{"compound": "MgZn", "space_group": "P-6m2", "system": "+1.5% biaxial strain in the (0001) plane", "method": "PBE+D4", "density of states within about 0.2 eV of the Fermi level [states/eV per atom]": 0.317, "mean Fermi velocity [10⁵ m/s]": 11.06, "energy relative to the unstrained cell [meV/atom]": 1.744, "mean in-plane stress, positive in tension [GPa]": 1.151}
{"compound": "rhombohedral Ca₄Cu₂PbBi", "space_group": "R3̄m", "method": "LDA", "remark": "doubtful", "density of states within about 0.2 eV of the Fermi level [states/eV per atom]": 0.288}